Q: What does r2SCAN give for cementite-type trinickel carbide?
A: The atomic volume is 9 Å^3/atom.

Q: What does r2SCAN give for Zn6Al (P4/nbm, No. 125)?
A: The imaginary part of the interband dielectric function at 0.5 eV is 133, the imaginary part of the interband dielectric function at 0.75 eV is 95, the imaginary part of the interband dielectric function at 1 eV is 114, the imaginary part of the interband dielectric function at 1.25 eV is 84, the imaginary part of the interband dielectric function at 1.5 eV is 50 and the imaginary part of the interband dielectric function at 2 eV is 23.

Task: estimate the r2SCAN result for Ca3Fe3N5 (P-1, No. 2).
Answer: energy above the hull (EAH) 0.0 meV/atom, cohesive energy of the solid 4.75 eV per atom and volumetric mass density 4.07 g/cm³

Task: estimate the HSE06 result for Ba2Mn3Bi2O2 (I4/mmm, No. 139).
Answer: calculated minimum vertical gap between the valence and conduction bands 0.91 eV

Q: What does r2SCAN+U give for beryllium chromite (Pnma, No. 62)?
A: The electron effective mass m* is 3.80 m₀.

Task: estimate the r2SCAN result for Bi2PdIrO8 (P2/m, No. 10).
Answer: atomic volume 13 Å^3/atom

Q: What does r2SCAN give for Mn3Ge (I4mm, No. 107)?
A: The Mn 3d PDOS per atom integrated over occupied states is 5.7, the manganese 3d band centre (filled states only, Fermi level at zero) is -2.70 eV, the Ge 4s PDOS per atom integrated over occupied states is 1.5, the germanium 4s band centre (filled states only, Fermi level at zero) is -9.65 eV, the Ge 4p PDOS per atom integrated over occupied states is 3.5 and the germanium 4p band centre (filled states only, Fermi level at zero) is -4.00 eV.

Task: estimate the r2SCAN+rVV10 result for CaAl2Br8 (C2/m, No. 12).
Answer: average atomic basin volume of calcium from Bader analysis 13.9 Å³, average atomic basin volume of aluminum from Bader analysis 5.3 Å³ and average atomic basin volume of bromine from Bader analysis 41.5 Å³

Q: What does r2SCAN give for Sr2Pt3Ge (R-3m, No. 166)?
A: The reflectivity at 450 nm is 51 %, the reflectivity at 550 nm is 59 %, the reflectivity at 633 nm is 65 % and the reflectivity at 650 nm is 65 %.

Task: estimate the r2SCAN result for Zn2(BO3)Br (R-3c, No. 167).
Answer: Vzz at the Br nucleus 37.3 ×10²¹ V/m², EFG asymmetry parameter η at the Br site 0.00, magnitude of e²qQ/h at the Br site 279 MHz and highest Br NQR frequency 139 MHz

Q: What does r2SCAN+U shifted to the HSE06 gap give for barium iron tantalate (Fm-3m, No. 225)?
A: The long-wavelength limit of the optical refractive index n∞ is 2.17, the ε_inf is 4.70, the index of refraction at 589 nm is 2.25, the Abbe number is 19, the photon energy at which the direct absorption coefficient reaches 1 μm⁻¹ is 3.50 eV and the calculated absorption onset relative to the band gap is 0.06 eV.

Q: What does r2SCAN give for Sr3Pd4Ge2 (C2/m, No. 12)?
A: The ⟨q_Bader⟩(Sr) is 1.38 e, the ⟨q_Bader⟩(Pd) is -0.89 e and the ⟨q_Bader⟩(Ge) is -0.29 e.

Task: estimate the r2SCAN+U result for Cu6FeO8 (Fm-3m).
Answer: real part of the dielectric constant at a wavelength of 633 nm 6.6 and imaginary relative permittivity (2nk) at 633 nm 3.0

Task: estimate the r2SCAN result for BaMgZnSn2 (I-4m2, No. 119).
Answer: atomic volume 28 Å^3/atom

Task: estimate the r2SCAN+rVV10 shifted to the HSE06 gap result for K5AuBr4 (C2/m, No. 12).
Answer: refractive index at 589 nm at 53° to the c axis 1.79, 589 nm refractive index along an indicatrix axis inclined at 24° to a 1.79 and b-axis refractive index at 589 nm 1.81

Task: estimate the r2SCAN+rVV10 result for V3O2Te4 (C2/m, No. 12).
Answer: compression modulus 29 GPa

Q: What does HSE06 give for C16H17IN2O3 (P-1, No. 2)?
A: The calculated minimum vertical gap between the valence and conduction bands is 4.19 eV, the calculated band gap with SOC is 4.16 eV and the calculated minimum direct band gap with spin-orbit coupling is 4.16 eV.

Q: What does r2SCAN give for TaMnRuSi (F-43m, No. 216)?
A: The onset of interband transitions is 1.10 eV, the solar energy absorption of an opaque layer is 48 %, the daylight transmittance of a 10 nm film is 12 % and the mean ε2 over 800–2500 nm (interband only, no Drude term) is 1.9.

Q: What does r2SCAN give for Ba8Zn2Ga (C2/m, No. 12)?
A: The bulk resistivity times mean free path along the axis where the product is largest is 62.9 ×10⁻¹⁶ Ω m² and the degree of transport spin polarisation is -16 %.

Q: What does r2SCAN give for Ca5Pd4In (P4/mmm, No. 123)?
A: The reflectivity at 450 nm is 49 %, the reflectivity at 550 nm is 63 %, the reflectivity at 633 nm is 72 % and the reflectivity at 650 nm is 73 %.

Task: estimate the r2SCAN result for Sc2NiIn8 (P4/mmm).
Answer: elastic modulus c11 120 GPa, elastic modulus c12 41.8 GPa, elastic modulus c13 51.3 GPa, elastic modulus c33 115 GPa, elastic modulus c44 20.1 GPa and elastic modulus c66 30.2 GPa

Q: What does r2SCAN+rVV10 give for La2YIn3Te6 (C2/m, No. 12)?
A: The Y–Te nearest-neighbor distance is 3.10 Å, the La–Te nearest-neighbor distance is 3.22 Å and the In–Te nearest-neighbor distance is 3.37 Å.

Q: What does r2SCAN shifted to the HSE06 gap give for MgNb2Rh3Bi3 (Cc, No. 9)?
A: The long-wavelength limit of the optical refractive index n∞ is 4.36, the ε_inf is 19.0, the index of refraction at 589 nm is 5.83, the birefringence Δn at long wavelengths is 0.056, the birefringence (λ = 589 nm) is 0.544 and the photon energy at which the direct absorption coefficient reaches 1 μm⁻¹ is 1.50 eV.

Task: estimate the r2SCAN+U result for CaV2O4 (P1, No. 1).
Answer: V–O nearest-neighbor distance 1.91 Å and Ca–O nearest-neighbor distance 2.14 Å

Q: What does r2SCAN give for Be2Si2As3P (C2, No. 5)?
A: The energy offset between the first and second valence bands is 0.00 eV.

Q: What does r2SCAN+rVV10 shifted to the HSE06 gap give for Zr2IBr5 (Amm2, No. 38)?
A: The na(589 nm) is 0.83, the b-axis refractive index at 589 nm is 2.09 and the nc(589 nm) is 2.17.

Q: What does r2SCAN give for Zr2InSb2 (P4/mbm, No. 127)?
A: The atomic volume is 24 Å^3/atom.

Task: estimate the r2SCAN+U result for Mn2AsPO7 (Cm, No. 8).
Answer: linear pressure coefficient of Eg -3.5 meV/GPa, calculated hydrostatic deformation potential of the gap (dE_g/dlnV) 0.37 eV, calculated slope of the minimum direct gap vs. ln(V/V0) -0.64 eV, logarithmic derivative of the magnetic moment with respect to volume 0.03 and bulk modulus 106 GPa

Q: What does r2SCAN give for Ta4VRu3 (P4/mmm, No. 123)?
A: The bulk resistivity times mean free path along the axis where the product is largest is 17.0 ×10⁻¹⁶ Ω m².

Q: What does r2SCAN give for ScIrAl (Pnma, No. 62)?
A: The elastic modulus c44 is 60.6 GPa, the elastic modulus c55 is 41.7 GPa and the elastic modulus c66 is 40.6 GPa.

Task: estimate the r2SCAN result for Y2Rh4GaGe3 (P-4m2).
Answer: imaginary part of the interband dielectric function at 3 eV 9.6 and imaginary part of the interband dielectric function at 5 eV 6.8

Q: What does r2SCAN+U give for Fe5O4F8 (Cmmm)?
A: The elastic modulus c11 is 251 GPa, the elastic modulus c12 is 19.0 GPa, the elastic modulus c13 is 66.6 GPa, the elastic modulus c22 is 211 GPa, the elastic modulus c23 is 55.5 GPa and the elastic modulus c33 is 225 GPa.